trigonal Cr1 O6 Ru1 Tl1 (space group #149) | r²SCAN | volume: 11.7 Å³ per atom
Al2PAs (space group Pmn21) | GGA-PBEsol | mean electron mass: 0.32 electron masses
C7H8S (space group P21) | EV93 | theoretical band gap: 3.73 eV
orthorhombic Cd1 Mg1 Te2 (space group #38), ε_[010] = +2%, uniaxial | HSE | lattice constant a: 4.654 Å | lattice constant b: 9.509 Å | lattice constant c: 12.85 Å | density: 4.578 g/cm³ | mean distance to the nearest neighbour: 2.817 Å | shortest distance from Te to its first shell of neighbours: 2.801 Å